Compound & Space group & Method & Result \\
\hline
monoclinic Cu$_{2}$Au$_{3}$Zn$_{4}$ & C2/m & r2SCAN & elastic modulus c$_{11}$ 165 GPa; elastic modulus c$_{12}$ 134 GPa; elastic modulus c$_{13}$ 111 GPa; elastic modulus c$_{22}$ 149 GPa; elastic modulus c$_{23}$ 127 GPa; elastic modulus c$_{33}$ 162 GPa \\
orthorhombic La$_{3}$Y$_{2}$Ag$_{3}$ & Immm & r2SCAN & elastic modulus c$_{11}$ 68.8 GPa; elastic modulus c$_{12}$ 38.9 GPa; elastic modulus c$_{13}$ 40.9 GPa; elastic modulus c$_{22}$ 76.5 GPa; elastic modulus c$_{23}$ 28.4 GPa; elastic modulus c$_{33}$ 80.2 GPa \\
monoclinic SrS$_{3}$O$_{10}$ & P2$_{1}$/c & r2SCAN & elastic modulus c$_{44}$ 18.9 GPa; elastic modulus c$_{55}$ 14.5 GPa; elastic modulus c$_{66}$ 8.8 GPa; elastic modulus c$_{15}$ -4.9 GPa; elastic modulus c$_{25}$ -0.6 GPa; elastic modulus c$_{35}$ -1.1 GPa \\
triclinic CoMnP$_{2}$O$_{7}$ & P1 & r2SCAN+U & elastic modulus c$_{44}$ 67.7 GPa; elastic modulus c$_{55}$ 70.1 GPa; elastic modulus c$_{66}$ 72.4 GPa; elastic modulus c$_{14}$ -4.2 GPa; elastic modulus c$_{15}$ 5.1 GPa; elastic modulus c$_{16}$ 3.6 GPa \\
orthorhombic La$_{3}$Cu & Cmcm & r2SCAN & elastic modulus c$_{11}$ 51.3 GPa; elastic modulus c$_{12}$ 14.5 GPa; elastic modulus c$_{13}$ 22.6 GPa; elastic modulus c$_{22}$ 53.0 GPa; elastic modulus c$_{23}$ 26.3 GPa; elastic modulus c$_{33}$ 52.8 GPa \\
hexagonal Th$_{7}$Rh$_{3}$ & P6$_{3}$mc & r2SCAN & elastic modulus c$_{11}$ 115 GPa; elastic modulus c$_{12}$ 63.4 GPa; elastic modulus c$_{13}$ 56.3 GPa; elastic modulus c$_{33}$ 120 GPa; elastic modulus c$_{44}$ 24.5 GPa \\
tetragonal V$_{3}$Rh$_{2}$ & I4/mmm & r2SCAN & elastic modulus c$_{11}$ 283 GPa; elastic modulus c$_{12}$ 182 GPa; elastic modulus c$_{13}$ 168 GPa; elastic modulus c$_{33}$ 295 GPa; elastic modulus c$_{44}$ 69.8 GPa; elastic modulus c$_{66}$ 85.4 GPa \\
orthorhombic TiTaCo & Fmmm & r2SCAN & elastic modulus c$_{44}$ 26.8 GPa; elastic modulus c$_{55}$ 58.3 GPa; elastic modulus c$_{66}$ 34.3 GPa \\
cubic Ba$_{2}$YTaS$_{6}$ & Fm$\bar{3}$m & r2SCAN+rVV10 & elastic modulus c$_{11}$ 155 GPa; elastic modulus c$_{12}$ 34.9 GPa; elastic modulus c$_{44}$ 25.6 GPa \\
monoclinic Li$_{5}$BiO$_{5}$ & C2/m & r2SCAN & elastic modulus c$_{11}$ 142 GPa; elastic modulus c$_{12}$ 54.5 GPa; elastic modulus c$_{13}$ 34.3 GPa; elastic modulus c$_{22}$ 206 GPa; elastic modulus c$_{23}$ 44.0 GPa; elastic modulus c$_{33}$ 200 GPa \\
tetragonal Ta$_{2}$WO$_{6}$ & P4$_{2}$/mnm & r2SCAN+U & elastic modulus c$_{11}$ 322 GPa; elastic modulus c$_{12}$ 249 GPa; elastic modulus c$_{13}$ 150 GPa; elastic modulus c$_{33}$ 396 GPa; elastic modulus c$_{44}$ 83.4 GPa; elastic modulus c$_{66}$ 260 GPa \\
tetragonal CsFe$_{2}$As$_{2}$ & I4/mmm & r2SCAN & elastic modulus c$_{11}$ 72.5 GPa; elastic modulus c$_{12}$ 15.0 GPa; elastic modulus c$_{13}$ 22.0 GPa; elastic modulus c$_{33}$ 56.5 GPa; elastic modulus c$_{44}$ 23.6 GPa; elastic modulus c$_{66}$ 31.8 GPa \\